First-principles data

LaRu2Zn2C in P4/mmm
functional: mBEEF
formation energy from the elements: -0.31 eV/atom

CrCo3S4 in P-43m, +2% biaxial strain in the (001) plane, other dimensions held
functional: optB88-vdW
remark: doubtful: the average over energy may be far from the value at the Fermi level itself, and can even change the other way
near-Fermi-level density of states (DOS, window half-width ≈ 0.2 eV): 0.984 states/eV per atom

SrLi2O2 in I4_1/amd
functional: rigid-ion Morse (force field)
shear modulus (VRH average): 27.32 GPa
VRH-averaged elastic modulus E: 71.26 GPa
elastic tensor component C11: 102.0 GPa
elastic tensor component C12: 13.17 GPa
elastic tensor component C13: 43.30 GPa
elastic tensor component C33: 182.1 GPa

Ni2MnGa in I4/mmm, at 15 GPa
functional: PBEsol+SOC
remark: doubtful: the average over energy may be far from the value at the Fermi level itself, and can even change the other way
near-Fermi-level density of states (DOS, window half-width ≈ 0.2 eV): 0.512 states/eV per atom